LiAuGa in P-62m, No. 189 by r2SCAN -> net moment 0.00 μB/atom
Na2Pd(SeO4)2 in P-1, No. 2 by r2SCAN -> net moment 0.00 μB/atom